First-principles data

compound; space group; case; theory; remark; result; experimental value
Zn5SeTe4; R3m, rhombohedral; -; GGA-PBEsol; -; volume 26.8 Å^3/atom; -
SbNbN2Cl2; R3m; sheet, 1 layer; SevenNet-0+D3(BJ) (machine-learned potential); -; cleaving energy 0.32 J m-2; -
Ge2Si3; P-1, triclinic; neutral Ge monovacancy (V_Ge) (next to 1 Ge and 3 Si), supercell size: 30 atoms; GGA-PBEsol; -; "mean outward displacement of first-shell atoms from the defect site -0.375 Å; largest host-atom relaxation distance 0.483 Å"; -
SnSiO4 (100) surface; P-421m, tetragonal; film thickness 9.1 Å; GGA-PBE; -; ionization potential (IP) 7.38 eV; -
Ti3ZrSe7Te; -; isolated sheet; GGA-PBE; -; density of states within about 0.4 eV of the Fermi energy 0.294 states/eV per atom; -
antimony telluride; R-3m, rhombohedral; isolated sheet, 3 ML; PBE+D3(BJ); -; cleaving energy 0.48 J m-2; -
1T-tin disulfide; -; (0001) biaxial strain, ε∥ = +1.6%; r²SCAN+rVV10; -; "calculated widest DOS gap near the Fermi level EF 1.515 eV; calculated gap between the highest occupied and lowest unoccupied levels 1.515 eV"; SnS2 (P-3m1): band gap = 2.2 eV (n-type)
Ga5AlN6; P31m, trigonal; C substitutional on N (C_N) (site 1 of 3), 16.7% C substitution; WC; doubtful; "total spin moment per cell 0.068 μ_B; maximum site-projected spin moment 0.016 μ_B"; -
lanthanum yttrium oxide; P-3m1, trigonal; P substitutional on O (P_O) (next to 4 Y), on 1 of 18 sublattice sites; LDA; -; "total spin moment per cell 1 μ_B; maximum site-projected spin moment 0.347 μ_B"; -
Rb2ClI; P4/mmm, tetragonal; -; PET-OMat-S+D3(BJ) (machine-learned potential); -; incompressibility 16 GPa; -
WMoS4; C2/m, monoclinic; isolated sheet, layer number N = 1; PBE+D3(BJ); -; ionization potential (IP) 5.80 eV; -
ZrTiSi4; Amm2, orthorhombic; neutral Ti monovacancy (V_Ti), 30-atom supercell, elemental reference states; SevenNet-0 (machine-learned potential); -; energy of formation 2.94 eV; -
Fe2VN3; P3m1, trigonal; -; GGA-PBEsol; -; magnetic moment per atom 0.10 Bohr magnetons per atom; -
Al5As4Sb; I-4m2; -; MACE-MPA-0 (machine-learned potential); -; volume 24.5 Å^3/atom; -
VNbC2; P4/mmm, tetragonal; -; GGA-PBE; -; E_f -0.49 eV/atom; -
MgZnW2O8; P2, monoclinic; -; RPBE; -; calculated electronic band gap 3.14 eV; -